Computed values

| crystal | system | functional | remark | result |
|---|---|---|---|---|
| thermal ALD of NiSi on Ni/Si-terminated NiSi(010) (axes b < a < c) from Ni(dmap)2, then SiCl4, then H2 | doses: 10 Pa for 2 s then 100 Pa for 10 s then 100 Pa for 10 s, with 5 s purges, dmap: 1-dimethylamino-2-propoxide | a mean-field microkinetic model on r2SCAN+rVV10//rev-vdW-DF2 (worse than guessing on published processes) | this model missed its lab check; growth from the precursor alone may be false; the precursor already loosens a ligand as it lands; the model has no sink for the precursor's carbon, so any that stays limits growth; saturation is unsure, as dense layers rebuild the surface; no growth of NiSi; that may be false, as this functional puts deposition too far uphill | net growth per cycle of nickel at a deposition temperature of 100 °C 0.00 atoms/nm²; net growth per cycle of silicon at a deposition temperature of 100 °C 0.00 atoms/nm²; net growth per cycle of nickel at a deposition temperature of 200 °C 0.12 atoms/nm²; net growth per cycle of silicon at a deposition temperature of 200 °C 0.00 atoms/nm² |
| thermal ALD of Ni on Ni(111) using Ni(acac)2 and SiH(CH3)3 | doses: 10 Pa for 2 s then 100 Pa for 10 s, with 5 s purges, acac: acetylacetonate | a mean-field microkinetic model on optB88-vdW//rev-vdW-DF2 (worse than guessing on published processes) | this model missed its lab check; the model has no sink for the precursor's carbon, so any that stays limits growth; no growth of Ni, with solid C favoured; that may be false, as this functional puts deposition too far uphill | net growth per cycle of nickel at a deposition temperature of 100 °C 0.00 atoms/nm²; net growth per cycle of nickel at a deposition temperature of 200 °C 0.00 atoms/nm²; net growth per cycle of nickel at a deposition temperature of 300 °C 0.00 atoms/nm²; net growth per cycle of nickel at a deposition temperature of 400 °C 0.00 atoms/nm² |